When a (11-20)-oriented surface of PbSiGe₂ (space group P3m1, No. 156) (8.3 Å thick layer) is calculated with optB88-vdW, the conduction band minimum below the vacuum level is 4.26 eV.
We ran optB88-vdW on a 2D form of HfZrN₂Cl₂ (space group R3m, No. 160) (2 ML) (remark: doubtful) and found that its conduction band minimum below the vacuum level is 4.85 eV.
We ran PBE on a (001)-oriented surface of cobalt antimony sulfide (space group P2₁3, No. 198) (5.8 Å thick layer) and found that its conduction band minimum below the vacuum level is 4.38 eV.
We ran r²SCAN on a (110)-oriented surface of rock-salt lead selenide (10.7 Å thick layer) and found that its conduction band minimum below the vacuum level is 4.26 eV. When PbSe (Fm-3m) is measured, the electron affinity is 4.2 eV.
We ran HSE06@PBE on a (11-20)-oriented surface of potassium hexafluorobromate (space group R-3, No. 148) (7.6 Å thick layer) and found that its conduction band minimum below the vacuum level is 4.26 eV.
We ran r²SCAN on a (100)-oriented surface of BaCdPF (space group P4/nmm, No. 129) (8.7 Å thick layer) and found that its conduction band minimum below the vacuum level is 2.27 eV.
We ran TPSS on a (11-20)-oriented surface of IGZO (space group R3m, No. 160) (8.3 Å thick layer) and found that its conduction band minimum below the vacuum level is 4.49 eV.
When a (100)-oriented surface of bronze-phase titanium dioxide (17.6 Å thick layer) is calculated with HSE06, the conduction band minimum below the vacuum level is 4.20 eV. Experimentally, TiO2 (phase not stated) has an electron affinity of 4 eV.
We ran PBE on a (11-20)-oriented surface of CdZn₂Se₃ (space group P3m1, No. 156) (4.2 Å thick layer) and found that its conduction band minimum below the vacuum level is 3.67 eV.
When a (100)-oriented surface of CsCNS (space group Pnma, No. 62) (7.9 Å thick layer) is calculated with PBEsol, the conduction band minimum below the vacuum level is 1.30 eV.
We ran HSE06@PBE on the (010) surface of Al5PAs4 (space group Cm) (4.0 Å film) and found that its conduction band minimum below the vacuum level is 3.45 eV.
We ran PBE on neutral Te_{Se} in a sheet of InGaSeTe (36-site supercell) (remark: doubtful) and found that its conduction band minimum below the vacuum level is 4.22 eV.
We ran PBEsol on a (100)-oriented surface of SnSi₂Ge₃ (space group I-4m2, No. 119) (6.1-Å-thick slab passivated with hydrogen) and found that its conduction band minimum below the vacuum level is 3.48 eV.
We ran vdW-DF on a 2D form of paraguanajuatite (bismuth selenide) (layer number N = 1) and found that its conduction band minimum below the vacuum level is 4.94 eV.
When a 2D form of Y₂GeI₂ (space group R-3m, No. 166) (layer number N = 1) is calculated with PBE+D3(BJ), the conduction band minimum below the vacuum level is 4.36 eV.
When a (100)-oriented surface of Ga₂Al₃As₅ (space group I-4m2, No. 119) (6.1 Å thick layer) is calculated with PBE, the conduction band minimum below the vacuum level is 4.88 eV.